DFT results

formula; system; theory; remark; result
amorphous Ga-Zn-O with Ga:Zn = 1:5; Zn atom (bonded to 4 O at 1.92 to 2.04 Å), defect-free, quenched sample 2; LAK on r²SCAN geometries; "such values missed their lab check; a learned potential made the glass"; nuclear quadrupole coupling constant C_Q of ⁶⁷Zn 28.4 MHz
amorphous mixed oxide of indium, gallium and zinc in the atomic proportions 1:1:2; "Zn atom (bonded to 4 O; 2.47 Å from the defect) at interstitial H (charge +1; as a hydroxyl; nearest metals Zn at 2.2 Å, Zn at 2.5 Å, Zn at 2.5 Å, In at 2.7 Å and Zn at 3.1 Å)"; LAK on r²SCAN geometries; "such values missed their lab check; a learned potential made the glass"; nuclear quadrupole coupling constant C_Q of ⁶⁷Zn -12.9 MHz
amorphous In-Zn-O with In:Zn = 1:1; Zn atom (bonded to 4 O at 1.91 to 2.09 Å), defect-free, quenched sample 4; HSE06 on r²SCAN geometries; "such values missed their lab check; a learned potential made the glass"; nuclear quadrupole coupling constant C_Q of ⁶⁷Zn 16.8 MHz
amorphous mixed oxide of indium, gallium and zinc in the atomic proportions 2:1:2; "Zn atom (bonded to 4 O; 3.60 Å from the defect) at an O vacancy holding one H (charge +1; as H on metal; the missing O was bonded to 2 In and 2 Zn; nearest metals In at 2.1 Å, In at 2.3 Å, Zn at 2.5 Å, Zn at 3.1 Å and In at 3.7 Å)"; HSE06 on r²SCAN geometries; "such values missed their lab check; a learned potential made the glass"; nuclear quadrupole coupling constant C_Q of ⁶⁷Zn 21.2 MHz
low-density amorphous InGaZnO4 (5.53 g/cm³); Zn atom (bonded to 5 O at 1.90 to 2.18 Å), defect-free, quenched sample 6; HSE06 on r²SCAN geometries; "such values missed their lab check; a learned potential made the glass"; nuclear quadrupole coupling constant C_Q of ⁶⁷Zn -11.0 MHz
amorphous In-Zn oxide (In:Zn = 1:3); Zn atom (bonded to 4 O at 1.98 to 2.11 Å), defect-free, quenched sample 1; LAK on r²SCAN geometries; "such values missed their lab check; a learned potential made the glass"; nuclear quadrupole coupling constant C_Q of ⁶⁷Zn -21.1 MHz
amorphous In-Ga-Zn oxide (In:Ga:Zn = 1:1:4); Zn atom (bonded to 4 O at 1.98 to 2.00 Å), defect-free, quenched sample 1; r2SCAN meta-GGA; "such values missed their lab check; a learned potential made the glass; the sign means little, as η is near 1"; "nuclear quadrupole coupling constant C_Q of ⁶⁷Zn 14.7 MHz; EFG asymmetry parameter η 0.98"
amorphous mixed oxide of indium, gallium and zinc in the atomic proportions 1:2:1; "Zn atom (bonded to 4 O; to 5 O without the defect; 2.47 Å from the defect) at an O vacancy (charge 0; the missing O was bonded to 1 In, 2 Ga and 1 Zn; nearest metals Ga at 1.6 Å, In at 1.7 Å, Ga at 2.1 Å, Zn at 2.5 Å and Zn at 3.6 Å)"; LAK on r²SCAN geometries; "such values missed their lab check; a learned potential made the glass"; nuclear quadrupole coupling constant C_Q of ⁶⁷Zn 25.6 MHz
amorphous mixed oxide of indium, gallium and zinc in the atomic proportions 5:1:3; "Zn atom (bonded to 4 O; 3.74 Å from the defect) at interstitial H (charge +1; as a hydroxyl; nearest metals Zn at 2.3 Å, In at 2.6 Å, In at 2.7 Å, In at 2.8 Å and In at 2.9 Å)"; r2SCAN meta-GGA; "such values missed their lab check; a learned potential made the glass; the sign means little, as η is near 1"; "nuclear quadrupole coupling constant C_Q of ⁶⁷Zn -23.8 MHz; EFG asymmetry parameter η 1"
amorphous In-Ga-Zn oxide (In:Ga:Zn = 1:3:6); "Zn atom (bonded to 4 O; 3.31 Å from the defect) at an O vacancy holding two H (charge 0; as two H on metals; the missing O was bonded to 1 In, 1 Ga and 2 Zn; nearest metals Ga at 1.8 Å, Zn at 1.8 Å, Zn at 2.5 Å, In at 2.9 Å and Zn at 3.5 Å)"; r2SCAN meta-GGA; "such values missed their lab check; a learned potential made the glass; includes a lasting rearrangement of the glass"; "nuclear quadrupole coupling constant C_Q of ⁶⁷Zn 18.3 MHz; EFG asymmetry parameter η 0.17"
amorphous mixed oxide of indium, gallium and zinc in the atomic proportions 2:1:1; "Zn atom (bonded to 4 O; 2.71 Å from the defect) at interstitial H (charge -1; as a hydroxyl; nearest metals In at 2.6 Å, Zn at 2.6 Å, In at 2.6 Å, In at 2.6 Å and Zn at 2.7 Å)"; HSE06 on r²SCAN geometries; "such values missed their lab check; a learned potential made the glass; it may ionize in a larger cell; metals trap two of the electrons, and in HSE06 such forms are almost never as stable as charge +1"; nuclear quadrupole coupling constant C_Q of ⁶⁷Zn 18.4 MHz
amorphous In-Ga-Zn oxide (In:Ga:Zn = 5:1:6); "Zn atom (bonded to 5 O; 3.82 Å from the defect) at an O vacancy holding two H (charge 0; as two H on metals; the missing O was bonded to 2 In and 1 Ga; nearest metals Ga at 1.8 Å, In at 2.1 Å, Zn at 3.0 Å, In at 3.2 Å and Zn at 3.4 Å)"; HSE06 on r²SCAN geometries; "such values missed their lab check; a learned potential made the glass; includes a lasting rearrangement of the glass; the sign means little, as η is near 1"; nuclear quadrupole coupling constant C_Q of ⁶⁷Zn -11.4 MHz